harmonic transition-state theory on RPBE//rev-vdW-DF2 predicts that Ta(CO)₂* + CO* formation from Ta(CO)₃* on the (101̄1) plane of ε-TaN with a terminating N layer has a lg(k_fwd/s⁻¹) at 200 °C of 7.7, a lg(k_fwd/s⁻¹) at 300 °C of 8.5, a lg(k_fwd/s⁻¹) at 400 °C of 9.1 and a log10(k_rev/s⁻¹) at 300 °C, per site at unit coverages of 12.6. r2SCAN meta-GGA predicts that low-density a-SiO₂ with one extra Ir atom (total charge 0, sample mean over the set of cells) (remark: the glass is a bond-switching model) has a Bader charge of Ir at the migration saddle point of -0.07 e, a total magnetic moment at the transition state of migration of 1 μB, a distance from Ir to its nearest atom at the transition state of migration of 2.12 Å and a glass strain energy at the top of the migration barrier of 2.12 eV. r2SCAN on HSE06 geometries predicts that a nitrogen atom occupying an oxygen lattice site complexed with a tungsten atom occupying an indium lattice site in InGaZnO₄ (IGZO) [P2/m] (Ga and Zn ordered in rows, charge +1, spin 1/2, on the In site with 6 O at a mean 2.19 Å and the O site with 1 Ga and 3 In at a mean 2.15 Å, about Cs symmetry) (remark: sensitive to the k-mesh) has a total spin population on the Ga atoms of 0.00 electrons, a total spin population on the In atoms of 0.05 electrons, a total spin population on the N atoms of -0.03 electrons, a total spin population on the O atoms of 0.22 electrons, a total spin population on the W atoms of 0.75 electrons and a total spin population on the Zn atoms of 0.01 electrons. r2SCAN+rVV10 gives a wurtzite ZnO(0001) capacitor with short-circuited Ni(111) electrodes (8 cation planes thick, fcc Ni strained to fit the film, abrupt single-domain model, at the interface that the polarization points toward) (remark: not checked against measurements) an interplanar distance from the film's interfacial cation layer to the nearest electrode plane of 2.26 Å, an out-of-plane buckling of the electrode's atomic layer adjacent to the film of 0.12 Å, a total Bader charge in the interface-side half of the electrode slab of -1.39 e/nm², a mean magnetic moment in the electrode's first plane of 0.73 μB, an average atoms-in-molecules (AIM) charge q(O) of the film's outermost oxygen of -1.24 e and a height of the film's outermost O atom relative to its last cation plane of -0.70 Å. HSE06 on r2SCAN geometries gives a Zn atom (bonded to 4 O at 1.91 to 2.20 Å) in amorphous gallium-zinc oxide (1:2 Ga:Zn) (pristine structure from quench run 3) (remark: such values missed their lab check; a learned potential made the glass) a ⁶⁷Zn quadrupolar coupling constant C_Q of 21.6 MHz. HSE06 hybrid DFT gives interstitial Fe in alpha-Al2O3 [R-3c] (net spin 1 μB at charge +3 and 0 μB at charge +2) (remark: the spin is unsure; such barriers missed their lab check, and real ones can be far lower) an Eb,p (classical, CC diagram, q = +2 before capture) of 0.15 eV and an activation barrier for capture of a hole at charge +2, Marcus model of 0.14 eV. HSE06 on r2SCAN+rVV10 geometries predicts that a vacancy of O at the 180° domain wall on (010) in polar orthorhombic (Pca21) HfO2 (with the tetragonal pattern reversed and the polar layers in register, which is locally Pbca, at -2% biaxial strain across the polar axis, charge 0, defect at (0.25, 0.75, 0.25) of the non-polar parent's cell, 3-fold O site, one defect per 52 Å² of wall, wall moving with oxygen crossing the cation plane) (remark: not checked against measurements) has an energy barrier for the domain wall to step through the defect in the easier direction of 0.715 eV, a harder-direction activation barrier for a domain-wall step across the defect of 0.786 eV, an overall migration barrier of the domain wall past the defect in the easier direction of 0.892 eV, an Ea for domain-wall motion past the defect (overall, hard direction) of 0.910 eV and an Eb of the pristine domain wall (same wall area) of 0.831 eV. HSE06 on r2SCAN geometries predicts that an In atom (bonded to 5 O; to 6 O without the defect; 2.84 Å from the defect) at an O vacancy with one H 2.6 Å away (charge -1; as H on metal; the missing O was bonded to 3 In; the metals nearest to the vacant site are In at 1.7 Å, In at 1.8 Å, In at 2.3 Å, In at 3.1 Å and Ga at 3.4 Å) in amorphous InGaZnO_x (In/Ga/Zn molar ratio 2/1/1) (remark: such values missed their lab check, which had only other elements; a learned potential made the glass; it may ionize in a larger cell; metals trap two of the electrons, and in HSE06 such forms are almost never as stable as charge +1) has a nuclear quadrupole interaction constant C_Q(¹¹⁵In) of 265 MHz. optB86b-vdW on r2SCAN geometries predicts that gallium diffusion via vacancies in MoC (molybdenum monocarbide) [P6̄m2] (C-site substitutional–vacancy pair, vacancy also on the C site) (remark: not checked against measurements; activation energies built on it missed their lab check) has an in-plane migration barrier, (001) plane of 2.25 eV, an upper bound on the barrier to 3D long-range migration, Em of 5.00 eV and a highest transition-state energy among the impurity hops, referenced to the ground-state impurity–vacancy complex of 1.64 eV. PBEsol on HSE06 geometries predicts that a substitutional lithium atom in diamond (carbon) (charge -1, spin 1, about Cs symmetry, nucleus: C with 3 C at 1.47 to 1.50 Å and 1 Li at 1.71 Å, 2.84 Å from the atom with the most spin) has a ¹³C isotropic hyperfine parameter a_iso of 19.4 MHz, a b(¹³C) (where A∥ = a + 2b) of 13.6 MHz and a spin-up minus spin-down electron count in the atom's Voronoi cell of 0.221 electrons. CCSD(T)//ωB97X-D3(BJ) gives gaseous Ge(allyl)2 (name: bis(allyl)germanium) (remark: not checked against measurements) an ionization energy without geometry relaxation of 8.02 eV, an IE_ad of 7.58 eV, an AEA with rearrangement upon electron attachment of 0.51 eV and a vertical detachment energy (VDE) of the structurally rearranged anion of 1.08 eV. r2SCAN meta-GGA gives F on O's site next to Sn on Si's site in α-quartz SiO2 [P3221] (in its lowest form at each charge) (remark: not checked against measurements) an Ω_rel for q = +1 with EF at the valence-band maximum of 6.8 Å3, a V_rel (q = +1, EF = CBM) of 21.7 Å3, a formation energy shift per percent of tensile biaxial (001) strain, q = +1, at EF = EV of -26 meV/%, a lowest slope of formation energy vs. tensile strain among defect orientations, uniaxial stress along [100], charge +1, Fermi level at the valence band maximum of -65 meV/% and a strain coefficient of the formation energy (tension positive) for uniaxial loading along [100] with free lateral relaxation, most positive over orientations, charge +1, Fermi level at EV of 52 meV/%. RPBE//rev-vdW-DF2 predicts that NH₂NH on I-precovered Mo(110) (6.2 I/nm²) (supercell area of 1.12 nm²) (remark: the same calculation in rev-vdW-DF2 missed its lab check on clean surfaces) has a formation energy (reference species: NH₃(g), H₂(g)) of 1.61 eV and a ΔE_ads relative to the clean surface (positive = weaker adsorption) of 1.05 eV. HSE06 hybrid DFT gives a strontium atom occupying a hafnium lattice site complexed with a missing oxygen atom in ordered Hf₀.₅Zr₀.₅O₂ [Pc] (ordered alloy, ground-state structure in each charge state) (remark: not checked against measurements) an acceptor level (0/−) above Ev of 4.23 eV, a pressure coefficient of the energy separation from the VBM up to the (0/-1) level of 2 meV/GPa and a pressure coefficient of the (0/-1) transition level relative to the conduction band, as depth below the CBM of 9 meV/GPa. PBEsol on HSE06 geometries gives a copper atom occupying a zinc lattice site complexed with an indium atom occupying a zinc lattice site in ZnO (zinc(II) oxide) (charge +1, spin 1/2, about C1 symmetry, nucleus: In with 4 O at 2.03 to 2.06 Å, part of the defect, 3.39 Å from the atom with the most spin) a ¹¹⁵In nuclear quadrupole coupling constant of -66.4 MHz and a spin-up minus spin-down electron count in the atom's Voronoi cell of -0.001 electrons. LDA + Kubo-Greenwood on PBEsol geometries gives F randomly substituted for Al in Al (aluminum) [Fm3̄m] (c = 5.8/100 per lattice site, no phonons, direction-averaged) (remark: many defects may have changed form on relaxing) a ρ0 of 18.8 μΩ-cm and a specific residual resistivity of the defects ρ0/c of 3.3 μΩ cm per % of sites. HSE06 hybrid DFT gives an iron atom occupying an indium lattice site in InP (indium(III) phosphide) (charge -1, spin 2, about D2d symmetry, nucleus: In with 4 P at 2.56 Å, 8.34 Å from the atom with the most spin, mean of 8 alike) (remark: the isotropic part lacks core polarization) a Fermi contact hyperfine parameter a of ¹¹⁵In of 1.83 MHz and an anisotropic ¹¹⁵In hyperfine interaction constant b (A∥ = a + 2b) of 0.10 MHz. r2SCAN-D4//ωB97X-D3(BJ) gives the gas-phase protolysis HfHCl3 + H2 → HfH2Cl2 + HCl (remark: the same calculation in ωB97M-V missed its lab check on transition metals' reaction enthalpies) a ΔH_rxn at 298 K of 209.2 kJ/mol. r2SCAN meta-GGA gives cleavage fracture on (100) planes in VAl₃ (vanadium trialuminide) [I4/mmm] (D022, cut plane spacing 1.87 Å, mixed V+Al termination on both fracture surfaces) (remark: r2SCAN probably overstates the clean faces' magnetism) a largest magnetic moment on any atom after rigid separation by 2.6 Å of 1.74 μB, a largest magnetic moment on any atom after rigid separation by 3.6 Å of 1.72 μB and a largest site magnetic moment with the two halves moved rigidly far apart of 1.70 μB. HSE06 ΔSCF predicts that a Si atom (bonded to 1 F at 1.67 Å and 2 O at 1.70 to 1.86 Å; bonded to the added F; 1.8 Å into the amorphous SiO2 from the interface) at an O vacancy with added 2 F (charge -2; 0.2 Å into the amorphous SiO2 from the interface) in a stack of monoclinic HfO2(001) on amorphous SiO2 (remark: atoms' shifts narrowly missed their lab check; one small model of the interface; atoms move off their sites; the frozen core made Si's shifts 12% too large in test molecules) has a silicon 2p binding energy minus its average over the interior of the amorphous SiO₂ lacking the defect of -3.56 eV. r2SCAN on HSE06 geometries gives a substitutional selenium atom complexed with a nickel interstitial in Si (silicon) (charge +1, spin 1/2, about Cs symmetry, nucleus: Si with 4 Si at 2.35 to 2.36 Å, 9.17 Å from the atom with the most spin) (remark: probably depends on the cell's size; the isotropic part lacks core polarization) an isotropic part of the ²⁹Si hyperfine tensor of -19.4 MHz and an anisotropic ²⁹Si hyperfine constant b (A∥ = a + 2b) of -1.10 MHz. ωB97M-V/SMD//B3LYP-D4 with 12 explicit outer waters gives [Rh(NH₃)₃(H₂O)₃]3+ in water (singlet state, octahedral geometry) a total intrinsic atomic orbital (IAO) charge on the outer waters of 0.60 e. rev-vdW-DF2 gives CH group replacing one S atom in a suspended 1T-ZrS₂ monolayer (remark: a carrier spreads over the cell; a lower bound, as the guest's own compounds aren't counted; not checked against measurements) a neutral formation energy, Zr-rich, with C from graphite and H from H₂ gas of 1.38 eV and a neutral formation energy, S-rich, with C from graphite and H from H₂ gas of 3.73 eV. ωB97X-D3(BJ) predicts that gaseous Co(CO)(NO)(PMe3)⁻ (doublet, anion of: carbonyl(nitrosyl)(trimethylphosphine)cobalt) has a Co–C interatomic distance (central atom to ligand) of 1.746 Å, a Co–N distance of 1.712 Å, a Co–P distance of 2.120 Å, a θ(C–Co–N) of 142 °, a θ(C–Co–P) of 96 ° and a θ(N–Co–P) of 121 °.